Computed values

crystal & space group & case & functional & average volume per atom [Å³ per atom] \\
\hline
BaTiTe2H2 & No. 25 & +1.5% biaxial strain parallel to (100) & SevenNet-0 (machine-learned potential) & 20.9 \\